Calculated properties

1. PtS2Se2Sn [Cm, #8], 1 + 1 superlattice: rev-vdW-DF2 formation energy per atom -0.43 eV atom⁻¹
2. AlBNP [P-6m2]: PBE+D3(BJ) (remark: doubtful: the gap is so narrow that the bands may be crossed or inverted) calculated band gap 0.14 eV
3. BFe [Pnma, #62]: revPBE net spin moment 0.60 μB/atom; vs measured: saturation moment per atom = 0.56 μB (extrapolated to 0 K)
4. ordered TiMo0.5W0.5SeS [P3m1, #156], 2 + 2 superlattice: DFT (PBEsol) average DOS within approximately ±0.4 eV of the Fermi level 0.687 states/eV per atom
5. RhNiCu [P3m1]: DFT (PBEsol) average DOS within approximately ±0.4 eV of the Fermi level 1.206 states/eV per atom, spin polarization near EF -27.65 %, maximum local spin moment 0.621 μB
6. Fe4MnPtPd2 [Pmmm], 2 + 2 superlattice: DFT (PBE) net spin moment 1.92 μB/atom
7. InZnSiN3 [Cc]: r2SCAN meta-GGA effective mass of electrons 0.25 mₑ
8. BiSbTe3, sheet, two layers, parallel, Te over a deeper Te: r²SCAN+D4 (remark: doubtful) E_vac − E_VBM 4.83 eV
9. MoS2, isolated sheet, two layers, turned 180°, S over S: HSE06 hybrid DFT calculated minimum vertical band gap 2.412 eV
10. ordered In0.5Ga0.5Se0.5Te0.5, isolated sheet: PBE+D3(BJ) unit-cell edge length a 4.054 Å, ⟨dNN⟩ 2.648 Å, thickness d from the bottommost to the topmost atom 5.203 Å
11. BiSbSe3, isolated sheet, two layers, turned 180°, Se over Sb: MS2 calculated band gap 0.55 eV
12. C2MoSi [P63mc, #186]: PW91 cell volume per atom 11.8 Å^3/atom
13. HfS2Se2Sn [P3m1, #156]: HSE06@PBE calculated band gap 1.26 eV
14. AsCd2EuSb [P3m1, #156], 1 + 1 superlattice: DFT (PBE) cell volume per atom 27.9 Å^3/atom
15. ordered Ba1.5Sr0.5Sb [Immm, #71]: DFT (PBE) density ρ 4.793 g/cm^3, ⟨dNN⟩ 3.556 Å, unit-cell edge length a 5.224 Å, b-axis lattice constant 5.277 Å, c 18.68 Å, mean nearest-neighbour (NN) distance of antimony for a coordination number of 9 3.688 Å
16. Bi2SSe2, isolated sheet, two layers, parallel, Se over Bi: PET-OMat-S+D3(BJ) (machine-learned potential) interlayer binding energy Eb of the two sheets 0.318 J/m²
17. ordered MoS0.5SeTe0.5 [Pm, #6]: r²SCAN+D3(BJ) mean nearest-neighbour (NN) distance of molybdenum for a coordination number of 6 2.545 Å
18. ScGaN2 [C2/m]: SevenNet-0 (machine-learned potential) cell volume per atom 10.7 Å^3/atom
19. O8TiV2W [P2, #3], 1 + 1 superlattice: r2SCAN meta-GGA density ρ 6.064 g/cm^3, ⟨dNN⟩ 1.893 Å, unit-cell edge length a 4.557 Å, b-axis lattice constant 5.548 Å, c 4.999 Å, lattice angle β of the conventional cell 90.33 degrees
20. ordered PbHf0.5Ti0.5N2 [Pmc21, #26], 2 + 2 superlattice: r2SCAN meta-GGA cell volume per atom 17.0 Å^3/atom
21. AlSb [F-43m]: PBE+D3(BJ) bulk modulus B 55 GPa; vs measured: bulk modulus = 59.3 GPa (sphalerite, 300 K, from elastic constants, ultrasonic wave propagation)
22. GaP: PBEsol+D3(BJ) effective mass of electrons 0.32 mₑ; vs measured: electron mass = 0.254 m_e
23. AgAu [P4/nmm, #129], 4 + 4 superlattice: DFT (PBEsol) density ρ 15.06 g/cm^3, ⟨dNN⟩ 2.866 Å, unit-cell edge length a 2.881 Å, c 16.20 Å, mean nearest-neighbour (NN) distance of gold for a coordination number of 12 2.882 Å, mean nearest-neighbour (NN) distance of silver for a coordination number of 12 2.868 Å
24. C2NPTa2Zr2 [P4/mmm, #123], 2 + 2 superlattice: optB88-vdW average DOS within approximately ±0.4 eV of the Fermi level 0.343 states/eV per atom